Computed values

r2SCAN+rVV10//rev-vdW-DF2 run on cyclo[CH2CH2CHCHCH]* → CpH* + H* on Ir(211) (remark: the same calculation in rev-vdW-DF2 missed its lab check) finished: activation barrier from the adsorbed reactant = 0.08 eV
optB88-vdW//rev-vdW-DF2 run on dissociation of adsorbed SiH3F into SiH2F* and H* on Si-terminated NbSi2(10-12) (remark: the same calculation in rev-vdW-DF2 missed its lab check) finished: activation barrier from the adsorbed reactant = 0.07 eV, energy of the transition state relative to the gas-phase reactant = -0.78 eV
RPBE//rev-vdW-DF2 run on elementary step SiO* → O* + Si* on the Si-terminated Mo5Si3(110) slab finished: activation barrier from the adsorbed reactant = 0.33 eV, energy of the transition state relative to the gas-phase reactant = -1.33 eV
r2SCAN+rVV10//rev-vdW-DF2 run on direct dissociation of CH* to adsorbed C and adsorbed H over Pt(111) (remark: the same calculation in rev-vdW-DF2 missed its lab check) finished: activation barrier from the adsorbed reactant = 1.10 eV
optB88-vdW//rev-vdW-DF2 run on CH3CHCH2(ads) → CH3CHCH(ads) + H(ads) on the Ru(10-15) surface (remark: the same calculation in rev-vdW-DF2 missed its lab check) finished: activation barrier from the adsorbed reactant = 0.55 eV, energy of the transition state relative to the gas-phase reactant = -1.20 eV
rev-vdW-DF2 run on reaction HCl* → Cl* + H* on Si-terminated tetragonal MoSi2(112) precovered with 4.8 Cl per nm², slab area 1.24 × 10⁻¹⁴ cm² per cell (remark: this method missed its lab check on clean surfaces' barriers; the surface itself rearranges; the layer rearranges into a higher form than its reference, and a lower one may exist) finished: activation barrier from the adsorbed reactant = 0.53 eV, reverse activation barrier from the separately adsorbed products = 1.43 eV, energy of the transition state relative to the gas-phase reactant = 0.30 eV, energy of the transition state less that on the clean surface, both relative to the gas = 0.36 eV
RPBE//rev-vdW-DF2 run on Rh(CH2CHCH2)2(ads) → Rh(CH2CHCH2)(CH2CHCH)(ads) + H(ads) on the Rh(211) surface finished: activation barrier from the adsorbed reactant = 0.54 eV
r2SCAN+rVV10//rev-vdW-DF2 run on dissociation of adsorbed CHNH2 into adsorbed CHNH and H on the Al/Co-terminated CoAl(110) surface (remark: the same calculation in rev-vdW-DF2 missed its lab check; the slab's lower magnetic state isn't used) finished: activation barrier from the adsorbed reactant = 0.82 eV
optB88-vdW//rev-vdW-DF2 run on dissociation of adsorbed SiHOC(CH3)(CHC(CH3)(O)) into acac* and SiH* on Co(0001), acac: acetylacetonate (remark: the same calculation in rev-vdW-DF2 missed its lab check) finished: activation barrier from the adsorbed reactant = 0.67 eV
rev-vdW-DF2 run on elementary step *N(CH3)2 → *CH3NCH2 + *H on the Si/Ti-terminated (131) facet of TiSi2 (C54 structure, a < b < c) (remark: this method missed its lab check) finished: activation barrier from the adsorbed reactant = 1.08 eV
r2SCAN+rVV10//rev-vdW-DF2 run on reaction NiCp2* → Ni(cyclo[CCHCHCHCH])(Cp)* + H* on Ni/Si-terminated NiSi(111) precovered with 2.6 H per nm², slab area 1.54 × 10⁻¹⁴ cm² per cell (remark: the same calculation in rev-vdW-DF2 missed its lab check on clean surfaces' barriers) finished: activation barrier from the adsorbed reactant = 0.89 eV, energy of the transition state less that on the clean surface, both relative to the gas = 0.37 eV
r2SCAN+rVV10//rev-vdW-DF2 run on the reaction MoF6* → MoF5* + F* on Mo(110) (remark: the same calculation in rev-vdW-DF2 missed its lab check; an adsorbed state has a lower form, perhaps behind a barrier; the saddle is mainly another motion than the bond's breaking) finished: activation barrier from the adsorbed reactant = 0.56 eV
optB88-vdW//rev-vdW-DF2 run on reaction Rh(CH3CH(CH2)CH3)F2* → Rh(CH3CH(CH2)CH3)F* + F* on Al/Rh-terminated RhAl(110) (remark: the same calculation in rev-vdW-DF2 missed its lab check; further bonds break past the saddle) finished: activation barrier from the adsorbed reactant = 0.49 eV
optB88-vdW//rev-vdW-DF2 run on HCN* → CH* + N* step on the Al-terminated γ-TiAl(110) slab (remark: the same calculation in rev-vdW-DF2 missed its lab check) finished: activation barrier from the adsorbed reactant = 0.57 eV, energy of the transition state relative to the gas-phase reactant = -1.96 eV
rev-vdW-DF2 run on dissociation of adsorbed SiI2 into adsorbed SiI and I on the Co/Si-terminated CoSi(100) surface (remark: this method missed its lab check) finished: activation barrier from the adsorbed reactant = 0.17 eV, energy of the transition state relative to the gas-phase reactant = -3.42 eV
RPBE//rev-vdW-DF2 run on the reaction CHOH* → HCO* + H* on Al/Ir-terminated IrAl(110) finished: activation barrier from the adsorbed reactant = 0.42 eV
r2SCAN+rVV10//rev-vdW-DF2 run on reaction Zr(CH3NCH2)* → Zr* + CH3NCH2* on Si-terminated ZrSi2(021) (axes c < a < b) (remark: the same calculation in rev-vdW-DF2 missed its lab check) finished: activation barrier from the adsorbed reactant = 1.18 eV
RPBE//rev-vdW-DF2 run on the reaction PH* → H* + P* on Si-terminated IrSi(011) (axes b < a < c) finished: activation barrier from the adsorbed reactant = 0.35 eV
RPBE//rev-vdW-DF2 run on dissociation of adsorbed CH3NH into CH2NH* and H* on Si-terminated CoSi2(111) finished: activation barrier from the adsorbed reactant = 1.42 eV
optB88-vdW//rev-vdW-DF2 run on reaction TaH3Cp2* → TaH2Cp2* + H* on Si-terminated TaSi2(10-12) (remark: the same calculation in rev-vdW-DF2 missed its lab check; it probably has a faster way to split) finished: activation barrier from the adsorbed reactant = 0.25 eV, energy of the transition state relative to the gas-phase reactant = -1.17 eV
RPBE//rev-vdW-DF2 run on the reaction cyclo[CH(SiI)CHCHCHCH]* → (Cp)* + SiI* on Si-terminated PtSi(011) (axes b < a < c) finished: activation barrier from the adsorbed reactant = 0.59 eV
RPBE//rev-vdW-DF2 run on NO* → N* + O* on Cu(111) finished: activation barrier from the adsorbed reactant = 1.83 eV
optB88-vdW//rev-vdW-DF2 run on dissociation of Al(N(CH3)2)Cl2* into AlCl2* and N(CH3)2* on Al-terminated Al3Ta(110) (remark: the same calculation in rev-vdW-DF2 missed its lab check) finished: activation barrier from the adsorbed reactant = 1.16 eV, energy of the transition state relative to the gas-phase reactant = -1.58 eV
optB88-vdW//rev-vdW-DF2 run on formation of MoF4* and N* from MoNF4* on the Mo/N-terminated β-Mo2N(001) slab (remark: the same calculation in rev-vdW-DF2 missed its lab check) finished: activation barrier from the adsorbed reactant = 1.52 eV
r2SCAN+rVV10//rev-vdW-DF2 run on reaction CN* → C* + N* on Si-terminated TiSi(210) (axes b < c < a) (remark: the same calculation in rev-vdW-DF2 missed its lab check) finished: activation barrier from the adsorbed reactant = 1.61 eV
rev-vdW-DF2 run on the reaction C2H4* → CH2CH* + H* on Ni-terminated δ-Ni2Si(100) (axes b < a < c) (remark: this method missed its lab check) finished: activation barrier from the adsorbed reactant = 0.93 eV, energy of the transition state relative to the gas-phase reactant = -0.43 eV
RPBE//rev-vdW-DF2 run on reaction CH2CHCH2(a) → CH2CCH2(a) + H(a) on RhSi(011) in the MnP structure with Si termination (axes b < a < c) finished: activation barrier from the adsorbed reactant = 1.48 eV